According to PBEsol+DMFT, RuCoPbO6 [P312] (at 6 GPa) has a largest screened d-shell local moment in the paramagnetic phase of 2.283 μB and a max. instantaneous d moment of 2.625 μB.